r2SCAN run on CuIrScTi (#216) finished: absorption of a small sphere in water (400 to 700 nm) = 18 μm²/μm³, absorption of a small sphere in water (700 to 1350 nm) = 5.9 μm²/μm³